DFT results

crystal, case, functional, remark, initial-state Ti 2p XPS shift produced by the defect at a single atomic site 2.2 Å from its center [eV], defect-induced initial-state Ti 2p binding-energy shift averaged over 4 atoms 2.3 Å from the defect center [eV], defect-induced initial-state O 1s binding-energy shift averaged over 2 atoms 2.9 Å from the defect center [eV], "defect-induced N 1s BE shift without final-state effects (mean of 2 atoms 2.9 Å from the defect center, lower signed value of the 2 site types there) [eV]", "defect-induced ΔE_B(N 1s) (initial state, averaged over 3 atoms 2.9 Å from the defect center, higher of 2 distinct values there) [eV]", "defect-induced ΔE_B(N 1s) (initial state, one atom 3.0 Å from the defect center, lower of 2 distinct values there) [eV]"
"monoclinic HfO2(010) slab contacted on both sides by TiN(001), with a surplus of 3.7 O atoms nm⁻²", "F on N's site (in the electrode's outer plane; nearest its centre are F at 0.0 Å, Ti at 2.2 Å and Ti at 2.3 Å) in a stack", PBEsol on r²SCAN geometries, atoms' shifts narrowly missed their lab check; one small model of the interface, -0.01, -0.19, 0.04, -0.12, 0.03, -0.03